Relaxed structures from a DFT study of Ni on In's site in InAl3P4 (P-43m)

They can include metastable forms and reference structures, such as a clean host or a free molecule. Learned potentials proposed many of the starting structures, and made any amorphous part.

A periodic cell (Al18In5NiP24, charge -1, atomic moments summing to 1.5 μB), relaxed in r2SCAN with forces of up to 0.24 eV/Å left:
48
Lattice="-5.5794 -5.5794 5.5794 -5.5794 5.5794 5.5794 -5.5794 0 -11.1589" pbc="T T T"
Al -8.356 0 -8.376
P -7.049 1.476 -7.024
Al -8.436 -2.855 -5.583
In -5.592 0 -5.574
Al -8.401 2.858 -5.609
P -9.871 -4.282 -4.297
P -12.611 -1.453 -4.124
P -7.07 -1.482 -4.141
P -9.704 1.486 -4.137
Al -11.153 -2.858 -2.859
Al -5.588 -2.783 -2.795
Al -8.377 0.007 -2.805
Al -11.18 2.865 -2.843
Al -2.729 0.026 -2.722
P -7.054 -4.134 -1.484
P -9.702 -1.488 -1.494
P -4.13 -1.444 -1.456
P -12.609 1.488 -1.494
P -9.7 4.141 -1.465
P -15.348 -1.298 -1.382
P -7.033 1.451 -1.448
Al -8.369 -2.796 -0.002
In -11.16 0.001 -0.05
In -5.575 -0.001 0.039
Al -8.367 2.806 -0.001
P -12.606 -1.44 1.448
P -1.381 -1.285 1.37
P -9.705 1.451 1.444
P -9.685 -4.134 1.48
P -7.033 -1.487 1.489
P -4.13 1.484 1.488
P -7.032 4.147 1.456
Al -14.008 0.026 2.716
Al -11.151 -2.782 2.789
Al -8.36 0.007 2.8
Al -5.557 2.862 2.833
Al -5.585 -2.86 2.855
P -9.665 -1.483 4.134
P -4.122 -1.456 4.115
P -7.03 1.484 4.133
P -6.873 -4.281 4.297
Al -8.304 -2.853 5.58
In -11.138 0.004 5.564
In -5.575 0.002 5.575
Al -8.33 2.861 5.604
Ni -5.574 5.455 5.568
P -9.684 1.479 7.021
Al -8.377 -0.002 8.37

A periodic cell (Al18In5NiP24, charge +1), relaxed in r2SCAN with forces of up to 0.15 eV/Å left:
48
Lattice="-5.5794 -5.5794 5.5794 -5.5794 5.5794 5.5794 -5.5794 0 -11.1589" pbc="T T T"
P -7.052 1.477 -7.019
Al -8.389 -2.844 -5.65
In -5.588 -0.008 -5.56
Al -8.35 2.864 -5.569
P -9.856 -4.345 -4.378
P -7.085 -1.498 -4.157
P -9.691 1.501 -4.155
P -12.599 -1.453 -4.132
Al -11.187 -2.884 -2.88
Al -11.118 2.911 -2.88
Al -13.895 0.042 -2.828
Al -8.377 -0.003 -2.814
Al -5.558 2.78 -2.771
Al -2.78 -0.038 -2.72
P -7.067 -4.143 -1.502
P -9.697 -1.53 -1.532
P -12.563 1.522 -1.549
P -9.69 4.155 -1.464
P -4.188 -1.446 -1.447
P -7.041 1.442 -1.447
P -15.292 -1.195 -1.337
In -11.124 0.006 -0.087
Al -8.369 -2.815 -0.002
Al -8.366 2.795 -0.001
In -5.609 0.004 0.075
P -1.438 -1.18 1.329
P -12.548 -1.44 1.438
P -9.694 1.442 1.442
P -9.672 -4.142 1.498
P -7.038 -1.527 1.525
P -4.18 1.521 1.542
P -7.04 4.164 1.458
Al -13.958 -0.039 2.715
Al -8.36 -0.002 2.808
Al -2.837 0.049 2.821
Al -11.181 2.777 2.765
Al -5.552 -2.882 2.873
Al -5.619 2.91 2.872
P -9.65 -1.499 4.148
P -4.133 -1.456 4.122
P -7.043 1.5 4.151
P -6.893 -4.341 4.381
In -11.14 -0.003 5.55
Al -8.351 -2.842 5.647
In -5.575 0.023 5.575
Al -8.379 2.868 5.564
Ni -5.577 5.412 5.566
P -9.68 1.478 7.02

A periodic cell (Al18In5NiP24, charge +1, atomic moments summing to 1.4 μB), relaxed in r2SCAN with forces of up to 0.19 eV/Å left:
48
Lattice="-5.5794 -5.5794 5.5794 -5.5794 5.5794 5.5794 -5.5794 0 -11.1589" pbc="T T T"
P -7.078 1.49 -6.998
Al -8.399 -2.852 -5.627
In -5.61 -0.008 -5.56
Al -8.402 2.875 -5.546
P -9.831 -4.325 -4.249
P -12.613 -1.461 -4.119
P -7.085 -1.507 -4.144
P -9.699 1.477 -4.134
Al -11.193 -2.854 -2.821
Al -8.37 -0.01 -2.804
Al -2.79 -0.025 -2.788
Al -5.569 2.779 -2.782
Al -11.116 2.873 -2.842
P -7.041 -4.135 -1.474
P -9.695 -1.511 -1.507
P -4.153 -1.439 -1.465
P -7.039 1.442 -1.453
P -12.58 1.495 -1.517
P -9.701 4.145 -1.442
P -15.397 -1.231 -1.334
In -11.132 -0.005 -0.052
Al -8.368 -2.813 -0.003
In -5.6 -0.007 0.043
Al -8.366 2.785 -0.003
P -1.343 -1.225 1.331
P -9.695 1.443 1.449
P -7.031 4.15 1.434
P -9.696 -4.135 1.469
P -7.039 -1.51 1.501
P -12.581 -1.434 1.455
P -4.161 1.494 1.509
Al -5.546 -2.856 2.816
Al -13.945 -0.025 2.781
Al -8.365 -0.01 2.797
Al -2.799 0.046 2.8
Al -11.169 2.777 2.775
Al -5.618 2.874 2.832
P -9.649 -1.509 4.135
P -4.12 -1.467 4.11
P -7.034 1.476 4.128
P -6.915 -4.327 4.254
In -11.121 -0.006 5.549
Al -8.331 2.875 5.538
Ni -5.577 -5.57 5.577
Al -8.337 -2.851 5.622
In -5.575 0.012 5.575
P -9.657 1.49 6.996
Al -8.357 0.04 8.351

A periodic cell (Al18In5NiP24, charge +3), relaxed in r2SCAN with forces of up to 0.13 eV/Å left:
48
Lattice="-5.5794 -5.5794 5.5794 -5.5794 5.5794 5.5794 -5.5794 0 -11.1589" pbc="T T T"
P -7.074 1.483 -7.004
Al -8.381 -2.804 -5.661
In -5.605 -0.018 -5.56
Al -8.398 2.827 -5.518
P -9.856 -4.319 -4.311
P -7.086 -1.507 -4.146
P -9.7 1.444 -4.127
Al -11.228 -2.825 -2.814
Al -2.81 -0.067 -2.785
Al -8.369 -0.039 -2.791
Al -11.094 2.84 -2.845
Al -5.573 2.753 -2.781
P -7.068 -4.153 -1.5
P -9.699 -1.531 -1.506
P -4.18 -1.456 -1.463
P -7.049 1.434 -1.458
P -12.593 1.501 -1.52
P -9.713 4.136 -1.45
P -15.445 -1.252 -1.277
In -11.146 -0.018 -0.074
Al -8.375 -2.84 -0.01
In -5.612 -0.016 0.047
Al -8.38 2.768 -0.012
P -1.337 -1.266 1.271
P -12.577 -1.451 1.442
P -9.704 1.432 1.441
P -7.048 4.142 1.427
P -9.688 -4.15 1.478
P -7.05 -1.528 1.486
P -4.174 1.502 1.508
Al -5.534 -2.828 2.795
Al -13.949 -0.07 2.766
Al -8.384 -0.043 2.771
Al -2.793 0.066 2.78
Al -11.187 2.752 2.76
Al -5.673 2.844 2.824
P -9.665 -1.517 4.123
P -4.114 -1.449 4.083
P -7.058 1.441 4.112
P -6.903 -4.324 4.301
In -11.144 -0.023 5.533
Al -8.362 2.822 5.501
Ni -5.596 -5.564 5.582
In -5.585 0.005 5.569
Al -8.373 -2.809 5.65
P -9.691 1.478 6.991
P -7.062 -1.44 7.057
Al -8.386 0.066 8.36

A periodic cell (Al18In5NiP24, charge -3), relaxed in r2SCAN with forces of up to 0.14 eV/Å left:
48
Lattice="-5.5794 -5.5794 5.5794 -5.5794 5.5794 5.5794 -5.5794 0 -11.1589" pbc="T T T"
Al -8.274 -0.054 -8.456
P -9.673 -1.453 -7.063
P -7.048 1.48 -7.053
Al -8.448 2.87 -5.663
In -5.589 0.02 -5.601
Al -8.456 -2.866 -5.548
P -9.874 -4.281 -4.304
P -12.422 4.309 -4.306
P -7.048 -1.458 -4.141
P -9.704 1.48 -4.136
Al -11.118 -2.866 -2.888
Al -11.226 2.868 -2.874
Al -5.575 -2.759 -2.783
Al -8.373 0.018 -2.808
Al -2.686 0.071 -2.711
P -7.044 -4.12 -1.475
P -9.705 -1.462 -1.485
P -4.089 -1.44 -1.458
P -12.629 1.477 -1.484
P -7.022 1.468 -1.458
P -9.703 4.136 -1.48
Al -8.363 -2.769 -0.005
In -11.178 0.012 -0.039
In -5.542 0.011 0.018
Al -8.361 2.827 -0.007
P -12.632 -1.438 1.437
P -9.703 1.469 1.443
P -9.683 -4.121 1.463
P -7.015 -1.459 1.468
P -4.092 1.476 1.465
P -7.016 4.139 1.462
Al -14.035 0.071 2.694
Al -11.151 -2.757 2.767
Al -8.349 0.019 2.791
Al -5.601 -2.865 2.868
Al -5.496 2.865 2.855
P -9.67 -1.462 4.122
P -7.02 1.481 4.121
P -6.844 -4.28 4.284
Al -8.261 -2.866 5.532
Ni -5.568 -5.566 5.567
In -11.131 0.019 5.578
In -5.568 -0.017 5.567
Al -8.275 2.872 5.646
P -7.042 -1.449 7.043
P -9.674 1.478 7.033
Al -8.445 -0.053 8.435
P -9.875 -1.274 9.863

A periodic cell (Al18In5NiP24, charge -2, atomic moments summing to 0.9 μB), relaxed in r2SCAN:
48
Lattice="-5.5794 -5.5794 5.5794 -5.5794 5.5794 5.5794 -5.5794 0 -11.1589" pbc="T T T"
P -9.693 -1.472 -7.042
P -7.061 1.48 -7.046
In -11.149 -0.007 -5.585
In -5.597 0.016 -5.599
Al -8.425 2.873 -5.639
Al -8.436 -2.864 -5.549
P -9.817 -4.265 -4.23
P -12.607 -1.466 -4.123
P -7.051 -1.461 -4.141
P -9.7 1.49 -4.134
Al -11.125 -2.859 -2.852
Al -11.208 2.875 -2.865
Al -5.582 -2.769 -2.783
Al -13.974 -0.037 -2.754
Al -8.374 0.015 -2.804
Al -2.726 0.048 -2.747
P -7.023 -4.125 -1.45
P -9.704 -1.46 -1.473
P -4.101 -1.446 -1.465
P -12.617 1.489 -1.486
P -7.024 1.461 -1.452
P -9.705 4.136 -1.474
Al -8.362 -2.778 0.001
Ni -16.708 0 0.005
In -11.171 0.015 -0.031
In -5.554 -0.003 0.023
Al -8.366 2.816 -0.006
P -1.338 -1.271 1.325
P -9.696 -4.124 1.458
P -7.018 -1.473 1.484
P -12.625 -1.436 1.451
P -9.7 1.465 1.452
P -4.117 1.478 1.474
P -7.025 4.128 1.462
Al -2.752 -0.034 2.746
Al -13.992 0.057 2.744
Al -11.151 -2.767 2.776
Al -8.354 0.01 2.801
Al -5.521 2.865 2.848
Al -5.595 -2.879 2.861
P -9.673 -1.472 4.135
P -7.026 1.485 4.125
P -6.904 -4.292 4.255
Al -8.287 -2.868 5.553
In -11.123 0.008 5.595
Al -8.3 2.872 5.626
P -9.659 1.478 7.038
P -9.814 -1.289 9.805

A periodic cell (Al18In5NiP24, atomic moments summing to 2.1 μB), relaxed in r2SCAN with forces of up to 0.15 eV/Å left:
48
Lattice="-5.5794 -5.5794 5.5794 -5.5794 5.5794 5.5794 -5.5794 0 -11.1589" pbc="T T T"
Al -8.328 0.02 -8.397
P -7.053 1.484 -7.018
Al -8.407 -2.825 -5.603
In -5.593 -0.001 -5.569
Al -8.411 2.838 -5.571
P -9.838 -4.252 -4.265
P -7.063 -1.483 -4.135
P -9.701 1.455 -4.124
Al -11.175 -2.828 -2.833
Al -8.368 -0.009 -2.792
Al -11.149 2.841 -2.84
Al -5.573 2.785 -2.788
Al -2.75 -0.003 -2.747
P -7.051 -4.138 -1.483
P -9.701 -1.493 -1.486
P -4.133 -1.45 -1.455
P -12.61 1.487 -1.496
P -9.705 4.136 -1.459
P -7.033 1.446 -1.449
P -15.411 -1.31 -1.323
Al -8.368 -2.807 -0.003
In -11.157 -0.001 -0.045
In -5.575 0 0.034
Al -8.367 2.796 -0.003
P -1.328 -1.31 1.321
P -12.602 -1.447 1.447
P -9.703 1.446 1.443
P -9.685 -4.137 1.478
P -7.031 -1.49 1.477
P -4.128 1.488 1.492
P -7.029 4.14 1.451
Al -13.985 -0.003 2.74
Al -5.563 -2.829 2.825
Al -8.366 -0.009 2.785
Al -11.164 2.784 2.78
Al -5.589 2.842 2.833
P -9.669 -1.487 4.126
P -4.103 -1.446 4.098
P -7.035 1.455 4.12
P -6.9 -4.252 4.261
Ni -5.58 -5.574 5.578
Al -8.328 -2.825 5.599
In -11.138 -0.002 5.558
In -5.576 -0.001 5.575
Al -8.325 2.838 5.566
P -9.683 1.484 7.014
P -7.053 -1.441 7.054
Al -8.408 0.019 8.392

A periodic cell (Al18In5NiP24, charge +2, atomic moments summing to 0.7 μB), relaxed in r2SCAN with forces of up to 0.14 eV/Å left:
48
Lattice="-5.5794 -5.5794 5.5794 -5.5794 5.5794 5.5794 -5.5794 0 -11.1589" pbc="T T T"
P -7.057 1.481 -7.007
Al -8.374 -2.816 -5.656
In -5.588 -0.01 -5.555
Al -8.366 2.845 -5.537
P -9.846 -4.31 -4.328
P -7.08 -1.498 -4.149
P -12.618 -1.441 -4.112
P -9.689 1.473 -4.138
Al -11.096 2.871 -2.857
Al -11.206 -2.843 -2.835
Al -8.365 -0.015 -2.799
Al -2.792 -0.049 -2.753
Al -5.564 2.773 -2.772
P -7.061 -4.139 -1.499
P -9.691 -1.521 -1.513
P -4.176 -1.448 -1.453
P -12.574 1.509 -1.532
P -9.696 4.149 -1.456
P -7.04 1.442 -1.448
P -15.367 -1.232 -1.3
In -11.128 0.001 -0.072
Al -8.368 -2.822 -0.003
Al -8.366 2.787 -0.003
In -5.604 0 0.06
P -1.371 -1.226 1.3
P -12.558 -1.442 1.443
P -9.693 1.442 1.444
P -7.036 4.156 1.449
P -9.677 -4.139 1.492
P -7.039 -1.519 1.506
P -4.166 1.508 1.525
Al -13.944 -0.05 2.747
Al -5.534 -2.843 2.829
Al -8.369 -0.016 2.792
Al -2.8 0.058 2.799
Al -11.175 2.771 2.763
Al -5.64 2.87 2.847
P -9.656 -1.5 4.138
P -4.117 -1.447 4.104
P -7.045 1.472 4.134
P -6.903 -4.308 4.333
In -11.141 -0.009 5.543
Al -8.364 2.847 5.531
In -5.575 0.017 5.575
Ni -5.578 5.542 5.573
Al -8.363 -2.815 5.652
P -9.679 1.482 7.007
Al -8.354 0.054 8.353

A periodic cell (Al36In11NiP48, charge -1, atomic moments summing to 1.6 μB), relaxed in r2SCAN:
96
Lattice="5.5794 11.1589 5.5794 5.5794 5.5794 -11.1589 -5.5794 11.1589 -5.5794" pbc="T T T"
P 1.293 18.05 -15.424
Al 2.723 16.754 -14.012
Al 2.797 22.315 -13.939
P 1.451 15.287 -12.619
P 4.094 18.19 -12.642
Al 2.785 13.954 -11.166
In 0 16.755 -11.172
Al 2.788 19.533 -11.172
In 5.577 22.342 -11.159
P 4.122 9.704 -9.704
P 1.457 12.62 -9.703
P 7.041 12.615 -9.696
P -1.45 15.291 -9.712
P 4.125 15.288 -9.706
P 1.463 18.204 -9.699
P 7.061 18.189 -9.675
P 4.128 20.862 -9.709
P 7.033 23.794 -9.703
Al 5.586 8.308 -8.43
Al 2.789 11.152 -8.373
Al -0.006 13.951 -8.368
Al 5.588 13.958 -8.366
Al 2.789 16.738 -8.366
Al 5.594 19.535 -8.367
Al 2.794 22.32 -8.371
Al 5.552 25.176 -8.424
Al 8.433 16.756 -8.302
P 7.023 9.681 -7.063
P 4.127 23.798 -7.062
P 4.108 7.047 -7.038
P 1.445 9.712 -7.028
P -1.466 12.622 -7.047
P 4.119 12.623 -7.042
P 1.447 15.291 -7.027
P 7.039 15.289 -7.03
P 4.119 18.205 -7.043
P 7.06 20.845 -7.023
P 1.454 20.867 -7.032
P 9.841 18.055 -6.873
Al 2.788 8.375 -5.58
In -0.014 11.176 -5.577
In 5.602 11.17 -5.596
Al -2.862 13.876 -5.565
Al 2.789 13.953 -5.577
Al 8.423 14.019 -5.552
In -0.021 16.74 -5.56
In 5.586 16.75 -5.579
Al 2.788 19.529 -5.572
Al 8.423 19.469 -5.587
In 5.585 22.324 -5.599
P 9.785 15.449 -4.208
P 1.456 7.04 -4.118
P -1.462 9.708 -4.128
P 4.134 9.716 -4.132
P 1.459 12.625 -4.114
P 7.063 12.637 -4.129
P -1.49 15.255 -4.134
P 4.127 15.285 -4.124
P 1.45 18.203 -4.106
P 7.032 18.201 -4.113
P 4.126 20.87 -4.131
Al 2.784 5.57 -2.787
Al -0.009 8.376 -2.792
Al 5.58 8.374 -2.788
Al 2.792 11.159 -2.788
Al 5.587 13.95 -2.788
Al -0.015 13.953 -2.788
Al 2.788 16.737 -2.785
Al 8.384 16.728 -2.809
Al 5.574 19.528 -2.791
Al 2.772 22.298 -2.776
Al 0.028 19.582 -2.748
P 1.453 4.118 -1.453
P -1.465 7.036 -1.464
P 4.115 7.042 -1.458
P 1.452 9.708 -1.453
P 4.117 12.625 -1.458
P 7.034 15.289 -1.454
P -1.458 18.219 -1.458
P 4.105 18.206 -1.451
P 1.449 15.282 -1.448
P 1.398 20.977 -1.394
In -0.001 5.577 0
Al 2.791 8.379 0.011
In -0.001 11.18 0
In 5.578 11.17 0.011
Al 8.366 13.948 -0.002
Al 2.791 13.954 0.017
In 5.567 16.737 0.01
Al 2.749 19.579 -0.025
Ni 0.019 22.208 -0.025
P 4.128 9.708 1.462
P 7.044 12.618 1.46
P 4.137 15.258 1.487
Al 2.78 16.734 2.781
Al 5.566 13.878 2.858

A periodic cell (Al36In11NiP48, charge +1, atomic moments summing to 1.5 μB), relaxed in r2SCAN:
96
Lattice="5.5794 11.1589 5.5794 5.5794 5.5794 -11.1589 -5.5794 11.1589 -5.5794" pbc="T T T"
P 1.313 18.061 -15.405
Al 0.033 13.999 -13.99
Al 2.753 16.74 -13.979
P 4.12 12.634 -12.614
P 1.456 15.291 -12.603
P 4.101 18.2 -12.634
In -0.008 11.181 -11.153
In 5.581 11.19 -11.152
In 0.003 16.754 -11.153
In 5.58 16.76 -11.156
Al 2.785 19.535 -11.166
Al 2.84 8.35 -11.144
Al 2.793 13.961 -11.146
P 4.128 9.727 -9.701
P 1.449 12.628 -9.694
P -1.459 15.294 -9.699
P 4.127 15.302 -9.697
P 1.456 18.208 -9.696
P 4.128 20.865 -9.709
Al 2.843 5.633 -8.42
Al -0.014 8.392 -8.356
Al 5.571 8.35 -8.414
Al 2.788 11.175 -8.362
Al -0.008 13.964 -8.358
Al 5.581 13.965 -8.368
Al 2.785 16.752 -8.359
Al 5.587 19.54 -8.362
Al 2.802 22.338 -8.387
Al -2.847 11.196 -8.326
P 7.025 9.685 -7.061
P 4.139 23.809 -7.067
P 4.134 7.056 -7.031
P 1.456 9.717 -7.031
P -1.468 12.622 -7.024
P 4.123 12.637 -7.032
P 1.445 15.299 -7.02
P 7.035 15.307 -7.037
P 4.111 18.224 -7.029
P 7.057 20.847 -7.01
P 1.458 20.892 -7.04
P 9.843 18.065 -6.894
Al 2.803 2.815 -5.596
In 0.008 5.609 -5.586
Al -2.836 8.415 -5.559
Al 2.799 8.395 -5.577
In 0 11.174 -5.57
In 5.603 11.184 -5.6
Al -2.843 13.922 -5.592
Al 2.788 13.969 -5.57
Al 8.415 14.001 -5.619
In -0.024 16.75 -5.562
In 5.576 16.764 -5.585
Al 2.767 19.549 -5.571
P 9.852 15.417 -4.269
P 1.462 7.054 -4.123
P -1.458 9.713 -4.125
P 4.143 9.732 -4.129
P 1.459 12.63 -4.12
P 7.074 12.658 -4.147
P -1.49 15.257 -4.133
P 4.123 15.313 -4.123
P 1.431 18.225 -4.094
P 7.03 18.222 -4.127
P 4.082 20.886 -4.095
Al -2.778 5.577 -2.776
Al 2.792 5.597 -2.789
Al 0.002 8.387 -2.784
Al 5.587 8.392 -2.79
Al 2.8 11.178 -2.791
Al -0.012 13.953 -2.791
Al 5.597 13.98 -2.812
Al 2.773 16.754 -2.781
Al -0.025 19.574 -2.756
Al 0.017 2.773 -2.746
P 4.125 7.054 -1.455
P 1.46 9.725 -1.455
P 4.136 12.65 -1.472
P 1.449 15.285 -1.452
P 7.069 15.317 -1.493
P -1.466 18.19 -1.473
P 1.45 4.145 -1.447
P 4.091 18.227 -1.444
P 1.3 20.984 -1.313
Ni 0.008 0.016 -0.001
Al 2.789 8.387 -0.002
In 5.572 11.183 -0.01
Al 2.799 13.963 0.005
In -0.005 16.753 -0.004
P 7.028 12.638 1.447
P 1.463 7.055 1.462
P 4.125 9.724 1.452
P 1.48 12.631 1.475
P 4.15 15.271 1.475
P 1.464 18.185 1.464
Al 2.777 5.571 2.777
Al 2.829 11.174 2.823

A periodic cell (Al36In11NiP48, charge -2, atomic moments summing to 0.9 μB), relaxed in r2SCAN:
96
Lattice="5.5794 11.1589 5.5794 5.5794 5.5794 -11.1589 -5.5794 11.1589 -5.5794" pbc="T T T"
P 1.313 18.051 -15.386
Al 2.798 22.308 -13.935
P 4.114 12.612 -12.619
P 1.455 15.28 -12.627
P 4.103 18.186 -12.632
In 5.575 11.145 -11.16
Al 2.775 13.948 -11.165
In -0.007 16.732 -11.177
In 5.578 16.759 -11.159
Al 2.794 19.53 -11.166
P 4.128 9.684 -9.706
P 1.45 12.606 -9.697
P -1.461 15.273 -9.702
P 4.127 15.278 -9.707
P 1.456 18.188 -9.708
P 4.128 20.865 -9.706
Al 5.621 8.308 -8.429
Al 2.796 11.136 -8.378
Al -0.021 13.927 -8.357
Al 5.593 13.953 -8.362
Al 2.786 16.728 -8.369
Al 0.003 19.522 -8.369
Al 5.59 19.528 -8.373
Al 2.792 22.325 -8.369
Al 8.358 22.306 -8.377
Al 5.549 25.179 -8.446
P 4.124 7.037 -7.054
P 4.129 23.798 -7.061
P 1.451 9.695 -7.034
P 7.029 9.688 -7.045
P -1.492 12.604 -7.032
P 4.121 12.612 -7.042
P 1.445 15.274 -7.031
P 7.052 15.283 -7.036
P 4.121 18.192 -7.041
P 7.043 20.846 -7.024
P 1.455 20.862 -7.033
P 9.812 18.055 -6.901
Al 2.798 8.356 -5.588
In -0.022 11.154 -5.582
In 5.606 11.172 -5.582
Al 2.79 13.941 -5.577
Al 8.455 14.025 -5.551
In -0.013 16.73 -5.561
In 5.602 16.743 -5.581
Al 2.787 19.518 -5.57
Al 8.433 19.464 -5.62
In 5.562 22.315 -5.589
Al -2.87 13.868 -5.526
P 9.872 15.443 -4.287
P 1.459 7.029 -4.121
P -1.473 9.699 -4.127
P 4.133 9.706 -4.13
P 1.449 12.61 -4.122
P 7.069 12.642 -4.135
P -1.48 15.255 -4.128
P 4.132 15.278 -4.13
P 1.448 18.195 -4.112
P 7.057 18.196 -4.123
P 4.104 20.861 -4.108
Al -2.854 11.189 -2.852
Al 8.448 16.699 -2.866
Al 2.774 5.553 -2.777
Al -0.012 8.371 -2.799
Al 2.791 11.154 -2.789
Al -0.01 13.948 -2.782
Al 5.597 13.946 -2.791
Al 2.796 16.738 -2.793
Al 5.579 19.509 -2.8
Al 0.043 19.583 -2.731
Al 2.711 22.252 -2.716
P 4.116 7.03 -1.458
P 1.452 9.7 -1.452
P 4.125 12.617 -1.458
P 1.455 15.283 -1.455
P 7.062 15.286 -1.476
P -1.457 18.209 -1.467
P 4.11 18.201 -1.452
P 1.446 4.095 -1.445
P 1.307 20.963 -1.311
Ni 0.028 0.037 -0.032
Al 2.795 8.372 0.014
In 5.581 11.162 0.018
Al 2.789 13.948 0.011
Al 8.358 13.931 0.002
In 5.58 16.726 -0.012
In 0.002 16.764 -0.002
Al 2.729 19.583 -0.043
P 1.459 7.027 1.46
P 4.13 9.699 1.467
P 1.475 12.604 1.472
P 7.036 12.608 1.482
P 4.136 15.26 1.472
P 1.464 18.207 1.458
Al 2.858 11.191 2.85
Al 5.532 13.871 2.862

A periodic cell (Al36In11NiP48, atomic moments summing to 2.1 μB), relaxed in r2SCAN:
96
Lattice="5.5794 11.1589 5.5794 5.5794 5.5794 -11.1589 -5.5794 11.1589 -5.5794" pbc="T T T"
Ni 0.003 16.736 -16.733
Al 0.009 13.996 -13.991
P 1.454 15.291 -12.613
In -0.002 11.171 -11.156
Al 2.79 13.957 -11.159
In 0.002 16.754 -11.162
Al 2.791 19.53 -11.166
Al 2.837 8.331 -11.147
P 4.128 9.714 -9.704
P 1.458 12.627 -9.695
P -1.452 15.292 -9.708
P 4.125 15.295 -9.703
P 1.463 18.204 -9.698
P 4.129 20.864 -9.706
P 7.04 23.775 -9.696
Al 2.83 5.593 -8.412
Al 5.574 8.332 -8.416
Al -0.009 8.379 -8.364
Al 2.789 11.161 -8.367
Al -0.002 13.961 -8.363
Al 5.584 13.96 -8.37
Al 2.787 16.743 -8.361
Al 5.589 19.532 -8.364
Al 2.796 22.324 -8.373
Al -2.835 11.173 -8.329
P 7.029 9.677 -7.063
P 4.132 23.801 -7.064
P 4.12 7.047 -7.042
P 1.45 9.713 -7.032
P -1.463 12.626 -7.039
P 4.121 12.63 -7.041
P 1.449 15.298 -7.018
P 7.035 15.295 -7.031
P 4.114 18.213 -7.034
P 7.058 20.841 -7.016
P 1.457 20.874 -7.032
Al 2.796 2.801 -5.589
In 0.001 5.592 -5.58
Al -2.834 8.417 -5.569
Al 2.795 8.382 -5.581
In -0.003 11.176 -5.576
In 5.6 11.173 -5.601
Al -2.836 13.911 -5.584
Al 2.79 13.957 -5.573
Al 8.413 13.998 -5.588
In -0.021 16.752 -5.559
In 5.579 16.755 -5.581
Al 2.779 19.536 -5.566
P -4.254 12.491 -4.254
P 9.829 15.414 -4.249
P 1.463 7.047 -4.121
P -1.455 9.713 -4.126
P 4.141 9.719 -4.132
P 1.46 12.625 -4.115
P 7.068 12.642 -4.137
P -1.484 15.258 -4.129
P 4.126 15.295 -4.122
P 1.44 18.221 -4.088
P 7.033 18.206 -4.118
P 4.096 20.881 -4.101
Al 2.791 5.582 -2.789
Al -0.001 8.378 -2.79
Al 5.584 8.378 -2.788
Al -2.832 11.16 -2.831
Al 2.798 11.163 -2.792
Al -0.008 13.95 -2.788
Al 5.59 13.957 -2.799
Al -2.791 16.729 -2.79
Al 2.785 16.745 -2.782
Al 0.011 2.752 -2.743
Al -0.009 19.579 -2.744
P 1.455 4.133 -1.452
P -1.463 7.045 -1.462
P 4.117 7.05 -1.458
P 1.456 9.715 -1.456
P -1.481 12.614 -1.48
P 4.124 12.632 -1.464
P 1.451 15.284 -1.45
P 7.056 15.3 -1.482
P -1.463 18.2 -1.463
P 4.094 18.223 -1.447
P 1.328 20.995 -1.328
In 0.001 5.594 0
Al 2.787 8.38 0.004
In 0.001 11.177 0.001
In 5.578 11.174 0.001
Al 2.793 13.953 0.009
In -0.002 16.752 0
P 1.463 7.042 1.464
P 4.126 9.714 1.455
P 1.483 12.616 1.484
P 7.041 12.628 1.453
P 4.143 15.261 1.478
Al 2.836 11.161 2.836
Al 2.793 16.73 2.793
P 4.26 12.487 4.261

A periodic cell (Al36In11NiP48, charge +2, atomic moments summing to 0.8 μB), relaxed in r2SCAN:
96
Lattice="5.5794 11.1589 5.5794 5.5794 5.5794 -11.1589 -5.5794 11.1589 -5.5794" pbc="T T T"
Al 0.038 14.006 -13.986
Al 2.802 11.162 -13.935
P 1.459 15.294 -12.599
P 4.114 23.776 -12.62
Ni 5.571 5.596 -11.165
In -0.003 11.189 -11.159
In 0.006 16.755 -11.151
Al 2.781 19.527 -11.168
In 5.578 22.332 -11.158
Al 2.814 8.351 -11.138
Al 2.801 13.964 -11.149
P 4.129 9.716 -9.711
P 1.461 12.629 -9.697
P -1.452 15.293 -9.699
P 4.123 15.309 -9.695
P 1.456 18.207 -9.694
P 7.054 18.215 -9.682
P 4.124 20.867 -9.714
Al 2.813 5.637 -8.402
Al 5.543 8.331 -8.416
Al -0.022 8.403 -8.352
Al 2.788 11.172 -8.364
Al 0.012 13.978 -8.364
Al 5.574 13.97 -8.374
Al 2.784 16.758 -8.353
Al 5.576 19.541 -8.363
Al 2.802 22.339 -8.388
Al -2.82 11.219 -8.344
Al 8.39 16.753 -8.343
P 7.026 9.667 -7.08
P 4.138 23.815 -7.072
P 4.123 7.045 -7.025
P 1.461 9.712 -7.033
P -1.442 12.627 -7.037
P 4.126 12.634 -7.038
P 1.45 15.309 -7.008
P 7.027 15.315 -7.036
P 4.106 18.228 -7.023
P 7.054 20.847 -7.018
P 1.457 20.898 -7.04
P 9.849 18.049 -6.883
Al 2.809 2.824 -5.601
In 0.002 5.607 -5.579
Al 2.796 8.396 -5.571
In 0.013 11.178 -5.575
In 5.604 11.178 -5.61
Al -2.829 13.914 -5.616
Al 2.791 13.97 -5.569
Al 8.404 14.013 -5.621
In -0.027 16.761 -5.553
In 5.564 16.768 -5.581
Al 2.764 19.56 -5.57
Al -2.821 8.423 -5.543
P -4.262 12.435 -4.268
P 9.857 15.45 -4.259
P 1.465 7.048 -4.117
P -1.435 9.714 -4.123
P 4.15 9.728 -4.131
P 1.467 12.63 -4.12
P 7.074 12.661 -4.147
P -1.495 15.249 -4.131
P 4.116 15.317 -4.12
P 1.429 18.244 -4.078
P 7.018 18.222 -4.118
P 4.088 20.893 -4.103
Al 0.024 2.771 -2.76
Al 2.801 5.593 -2.79
Al 0.014 8.385 -2.78
Al 5.59 8.391 -2.789
Al -2.808 11.141 -2.812
Al 2.807 11.177 -2.794
Al -0.008 13.949 -2.793
Al 5.585 13.978 -2.812
Al 2.769 16.761 -2.774
Al -0.045 19.595 -2.745
P -1.451 7.054 -1.454
P 4.124 7.057 -1.453
P 1.468 9.727 -1.455
P -1.478 12.62 -1.476
P 4.134 12.646 -1.468
P 7.054 15.31 -1.489
P 1.453 4.138 -1.45
P 1.447 15.286 -1.45
P 4.091 18.232 -1.44
P 1.322 21.034 -1.292
In 0.003 5.605 0.001
Al 2.788 8.389 -0.002
In 0.002 11.178 0
In 5.577 11.187 -0.009
Al 2.797 13.96 0.003
P 7.039 12.643 1.441
P 1.463 7.057 1.463
P 4.122 9.737 1.454
P 4.144 15.266 1.481
P 1.465 18.193 1.464
Al 2.776 5.574 2.774
